First-principles data

Task: estimate the r²SCAN+D4 result for Cu2HgSSeSiTe2 (#8) ([001], [010] shear strain component = +3.6%).
Answer: strain energy 2.628 meV per atom and tangential stress 0.970 GPa

Q: What does HSE06 give for chalcopyrite AgAlSe2 (I-42d)?
A: The calculated lowest direct band-gap energy E_dir is 2.329 eV.
Experimentally, AgAlSe2 (I-42d) has a band gap of 2.55 eV (chalcopyrite).

Q: What does LDA give for K2AlTlTe4 (I-42m)?
A: The CBM effective mass is 0.25 mₑ.

Q: What does r2SCAN give for CuHfPdSn2 (#119)?
A: The density is 10.10 g/cm³, the ⟨dNN⟩ is 2.715 angstrom, the lattice constant a is 3.950 angstrom, the lattice constant c is 12.35 angstrom and the average Sn-site bond length (5 nearest neighbors) is 2.641 angstrom.